DFT-r2SCAN gives one B atom captured by the Al monovacancy in cubic Al₂Au (Fm3̄m, no. 225) (remark: not checked against measurements; the lowest interstitial has a host atom off its site, which may take a high barrier to reach) a log10 of the vacancies per host atom needed to trap half of the B (100 °C) of -30.4, a log10 of the vacancies per host atom needed to trap half of the B (400 °C) of -17.0 and a log10 of the vacancies per host atom needed to trap half of the B (800 °C) of -10.7.